Computed values

formula & symmetry & case & functional & remark & result \\
\hline
Ru & P63/mmc & free-standing 0.47 nm thick (10-10) film, 4 atomic layers, both faces Ru-terminated and cut 0.78 Å above the next layer & RPBE on rescaled r2SCAN geometries & - & density of states at the Fermi level 1.51 states/(eV atom) \\
Zr(NMe2)4 adsorbed on α-cristobalite SiO2(101) with 2.4 OSiMe3 and 2.4 OH per nm² & - & coverage 0.61 per nm², intact & rev-vdW-DF2//r2SCAN+rVV10 & not checked against measurements; one of several forms of this termination & E$_{ads}$ (negative for stable adsorption) -0.72 eV \\
beta-Si$_{3}$N$_{4}$ & - & iron interstitial defect (Fe$_{\mathrm{i}}$), in the most stable geometry along its diffusion pathway & r2SCAN & the supercell may bias an open shell's anisotropy; not checked against measurements & lowest principal value of the force dipole tensor at defect charge q = +1, Fermi level at the top of the valence band (positive when it dilates the crystal) 2.3 eV; middle eigenvalue of the elastic dipole tensor, charge state +1, E$_{F}$ at the valence band maximum (positive for lattice expansion) 2.3 eV; maximum eigenvalue of the elastic dipole tensor P$_{ij}$ for q = +1 and E$_{F}$ = E$_{VBM}$ (positive = expansive) 4.1 eV \\
dissociative ionization of gaseous WCl$_{3}$Br into WCl$_{3}$ + Br⁺ + 2 e⁻ by electron impact & - & - & r2SCAN-D4//ωB97X-D3(BJ) & not checked against measurements & thermochemical threshold at 0 K 15.24 eV \\
Cl$_{2}$ on Si(100)-(2×1) bearing a NH$_{2}$–H pair on every dimer in the same-side (non-alternating) arrangement along the row & - & molecular adsorbate, areal density 0.85 nm⁻² & r2SCAN+rVV10 & at best metastable, as a reacted form is lower in r2SCAN+rVV10 & closest bonding distance of adsorbate Cl to surface N 2.25 angstrom; d$_{min}$(H···Cl) for N-H···Cl hydrogen bonds donated by the surface 2.58 angstrom; largest adsorption-induced change in Cl-Cl bond length 0.173 angstrom \\
amorphous HfO2 with 6.7 OH per nm² & - & reaction O-H* + Hf(NEtMe)4 → O-Hf(NEtMe)3* + HNEtMe (Hf(NEtMe)4 = tetrakis(ethylmethylamido)hafnium) at a full inhibitor layer of (dimethylamino)trimethylsilane (bound by SiMe3(NMe2) + H* → SiC3H9* + C2H7N; 2.5 per nm²), less one molecule per cell,, 1.19 nm² cell & rev-vdW-DF2//r2SCAN+rVV10 & not checked against measurements; one patch of a glass that a learned potential made; the top may be a constrained point on the way into the layer & ΔE$_{TS}$ (vs. separated reactants) -0.12 eV; inhibitor-induced shift in transition-state energy (inhibited minus uninhibited surface, each at its best site) 1.64 eV \\
Ta(CO)* → Ta* + CO* step on aluminum-terminated Al$_{3}$Ta(110) & - & - & harmonic transition-state theory on r2SCAN+rVV10//rev-vdW-DF2 & the same calculation in rev-vdW-DF2 missed its lab check on barriers & log10 of the forward rate constant in s⁻¹ at 200 °C -5.3; log10 of the forward rate constant in s⁻¹ at 300 °C -1.9; log10 of the forward rate constant in s⁻¹ at 400 °C 0.5; log10 of the reverse rate constant in s⁻¹ at 300 °C, per site at unit coverages 9.8 \\
vacant O site in amorphous InGaZnO$_{4}$ (3 K/ps quench) & - & simulation cell of 168 atoms, sample ID 3, Fermi level at the conduction band bottom, energies vs. ½O$_{2}$ & HSE06 (relaxed in HSE06) & a learned potential made the glass; not checked against measurements & defect formation energy at the lowest-energy site, q = +2 2.18 eV; defect formation energy at the lowest-energy site, q = 0 2.39 eV \\
Ag at the Σ3 (111)[1-10] symmetric tilt grain boundary (coherent twin) in fcc Cu & - & substituting for Cu, 1.51 solute atoms per nm² & r2SCAN + Landauer transport & this method missed its lab check on pure metals' clean boundaries; the solute hardly binds there; the solute's site lies off the boundary plane; may not be converged & change in specific resistance relative to the clean grain boundary 0.0158 fΩ m²; specific resistance 0.0409 fΩ m²; 1 − T̄ (T̄ = mean electron transmission probability) 4.37 %; area-normalized Landauer conductance 1.067 ×10¹⁵ S/m² \\
gaseous Se(OH)(OMe) & - & name: hydroxo(methoxo)selenium & ωB97X-D3(BJ) & - & Hirshfeld partial charge on selenium 0.22 e; Hirshfeld charge on the hydroxyl group -0.10 e; net Hirshfeld charge on the methoxide ligand -0.12 e \\
AlN(0001) with 0.75 ML NH$_{2}$ and 0.25 ML NH$_{3}$ on the surface Al atoms, after the reaction N-H* + MoF$_{6}$ → N-MoF$_{5}$* + HF & - & reaction MoF5* + H2 → MoHF4* + HF, 10 Pa gas pressure, 1.00 nm² cell & transition-state theory on ωB97M-V//r2SCAN+rVV10 & not checked against measurements; a lower path may exist; the adsorbed by-product has given its proton to another atom; the polar slab has an unscreened field; the precursor's own reaction is doubtful; the reference surface relaxed to a lower form & log10 of the net rate per site in s⁻¹ at 150 °C, for this reaction in the absence of competing ones -16.2; log10 of the net rate per site in s⁻¹ at 250 °C, for this reaction in the absence of competing ones -12.8; log10 of the net rate per site in s⁻¹ at 350 °C, for this reaction in the absence of competing ones -10.5; log10 of the net rate per site in s⁻¹ at 450 °C, for this reaction in the absence of competing ones -8.9 \\
polar Pca2₁ phase of Hf$_{0.5}$Zr$_{0.5}$O$_{2}$ with 12.5 cat.% Lu and 12.5 cat.% Ta & - & zero external stress, single Hf$_{12}$Zr$_{12}$Lu$_{4}$Ta$_{4}$O$_{64}$ SQS cell, concerted ferroelectric switching via tetragonal geometry & HSE06 on r2SCAN+rVV10 geometries & - & calculated band gap (at the transition state) 5.39 eV \\